Simulation summary

Q: What does HSE give for gallium on the aluminum site neighboring yttrium on the aluminum site in alpha-aluminium oxide in No. 167 (charge +1, spin 1/2, about C1 symmetry, nucleus: O with 4 Al at 1.87 to 2.02 Å, 2.43 Å from the atom with the most spin)?
A: The a_iso(¹⁷O) is -19.3 MHz, the electron–nuclear dipolar coupling constant T for ¹⁷O (A∥ = A_iso + 2T) is -23.6 MHz, the ¹⁷O NQCC is -0.92 MHz, the EFG asymmetry (V_xx − V_yy)/V_zz is 0.80, the Voronoi spin population of the atom is 0.135 electrons and the s-orbital spin population in the atom's PAW sphere is 0.003 electrons.

Task: estimate the HSE06 on r²SCAN geometries result for Bi-substituted ZnO (P63mc, Zn-site dopant fraction 6.25%, dopant concentration 2.6×10²¹ cm⁻³) (periodic array of neutral dopants, at the undoped r2SCAN lattice, no spin-orbit coupling) (remark: not checked against measurements; the Fermi level is uncertain).
Answer: Fermi energy E_F above the conduction-band minimum (CBM) 1.044 eV